Computed values

When In2GaAlAs2P2 (space group Pmm2) is calculated with DFT (LDA), the CBM effective mass is 0.07 m_0. When LaOI (lanthanum oxyiodide) (space group P4/nmm, No. 129) is calculated with DFT-PBEsol, the CBM effective mass is 0.75 m_0. We ran DFT-PBE on ordered Sn0.5Si0.5O2 (space group C222_1, No. 20) and found that its CBM effective mass is 0.58 m_0. We ran DFT-PBE on Hf2GeSiO8 (space group Cmm2, No. 35) (+1.8% shear strain between [001] and [100]) and found that its CBM effective mass is 0.66 m_0. We ran DFT-PBEsol on BaSrCdO3 (space group Imm2, No. 44) and found that its CBM effective mass is 0.38 m_0. We ran DFT-PBE on NaLiTaNbO6 (space group R3, No. 146) and found that its CBM effective mass is 1.38 m_0. When CuBiSCl2 (space group Cmcm, No. 63) (-2% uniaxial strain along [100]) is calculated with PBE+D3(BJ), the CBM effective mass is 0.45 m_0. We ran r2SCAN+rVV10 on CaSrSn2O6 (space group Pmm2, No. 25) and found that its CBM effective mass is 0.22 m_0. We ran DFT-r2SCAN on PbGeSiO6 (space group P2) (on the lattice of SnGeSiO6) and found that its CBM effective mass is 0.68 m_0. When titanium dioxide-II (-1% biaxial strain in the (100) plane) is calculated with GFN1-xTB (tight binding) (remark: doubtful), the CBM effective mass is 3.96 m_0. Experimentally, unstrained TiO2 (anatase, I41/amd) has an electron mass of 1 m_e (approximate). We ran DFT-PBE on defect chalcopyrite zinc thiogallate (+2% biaxial strain in the (001) plane) and found that its CBM effective mass is 0.22 m_0. When In2GaAlO6 (space group P-6m2, No. 187) (at 4 GPa) is calculated with DFT-PBEsol, the CBM effective mass is 0.25 m_0. We ran GLLB-SC on Ca3P2 (calcium phosphide) (space group P-3m1, No. 164) (-2% uniaxial strain along [11-20]) and found that its CBM effective mass is 0.70 m_0. We ran DFT (LDA) on CdSnO2 (space group P4/nmm, No. 129) (at 1.5 GPa) and found that its CBM effective mass is 0.46 m_0. We ran DFT-PBEsol on Pb2ZrTiO6 (PZT 50/50) (space group P4/mmm, No. 123) (at 3 GPa) (remark: doubtful) and found that its CBM effective mass is 0.73 m_0. When GeTi3O8 (space group P312, No. 149) (-4.5% uniaxial strain along [0001]) is calculated with DFT-r2SCAN, the CBM effective mass is 1.67 m_0.